Calculated properties

N on C's site next to O on C's site in 4H-SiC (P63mc) (on the hexagonal site of C and the quasi-cubic site of C, net spin 0 μB at charge +1 and 1 μB at charge 0, in a metastable form at charge +1) was studied in HISS (remark: one charge is never the lowest (negative U); such values missed their lab check), where its vertical photoionization energy (electron release from charge 0) equals 1.56 eV and its vertical emission energy if radiative (hole capture at charge 0) equals 2.12 eV.

Within PBEsol, wurtzite AlN with Si on 2.08% of the cation sites and C on 2.08% of the anion sites (stress-free, one quasi-random Al47SiCN47 cell, lowest unconstrained path found for polarization reversal in 48 formula units) (remark: not checked against measurements) is found to have a switching barrier of 88.3 meV per formula unit.

Within LAK ΔSCF on r2SCAN geometries, an In atom (with a share of the trapped electrons; neighbours O at 2.12, 2.20 and 2.26 Å; nearest metal Ga at 2.88 Å; 1.81 Å from the defect) at an O vacancy (charge 0; the missing O was bonded to 2 In and 2 Ga; nearest metals In at 1.8 Å, Ga at 1.8 Å, In at 2.1 Å, Ga at 2.3 Å and Ga at 3.7 Å) in amorphous In-Ga oxide (In:Ga = 2:1) (remark: not checked against measurements; a learned potential made the glass) is found to have a core-level In 3d binding-energy shift (relative to its element's mean in the defect-free film) of -0.58 eV.

Pb_Mg in rutile F2Mg was studied in r2SCAN with HSE06 band edges, where its highest stable charge equals 2 e and its lowest stable charge equals -1 e.